| Formula | Space group | Case | Theory | Remark | Result |
|---|---|---|---|---|---|
| monoclinic Ca2Sn3O8 | C2/m | - | G0W0 with the Bethe-Salpeter equation (from r²SCAN) | estimated for the indirect exciton, with the direct one at 4.77 eV | calculated optical gap by G0W0 and the Bethe-Salpeter equation 4.47 eV |
| tetragonal PtGaO4 | I4_1md | - | HSE | - | calculated least direct gap 0.50 eV |
| monoclinic Mg7In4 | C2/m | (112) surface, slab: large | BEEF-vdW, on RPBE's structures | - | adsorption energy of Cl by BEEF-vdW -2.03 eV |
| G-lanthanum disilicate | - | - | DD-r²SCANH with spin-orbit coupling | - | excess of the least direct gap over the band gap by DD-r2SCANH 0.00 eV |
| tetragonal CdIn2SiSb4 | I-42m | - | HSE06+D3 | - | calculated least direct gap 0.93 eV; calculated band gap with spin-orbit coupling 0.71 eV; density 5.73 g/cm³; energy above competing phases 58 meV/atom |
| MgZrO3 | R3c | - | G0W0@r²SCAN (with r²SCAN's spin-orbit coupling added) | - | calculated least direct gap by G0W0 with spin-orbit coupling 7.21 eV; calculated excess of the least direct gap over the band gap by G0W0 with spin-orbit coupling 0.00 eV |
| tetragonal Os3Pt | I4/mmm | - | r²SCAN | - | bulk modulus 388 GPa |
| monoclinic Pb16O15Te | Cm | - | G0W0 with spin-orbit coupling | - | calculated band gap 2.35 eV |